{"formula": "GaAlNP", "sg": "#160", "case": "Ge_Al, 1 in every 7 substituted", "xc": "PBEsol", "energy of substitution [eV]": 1.2}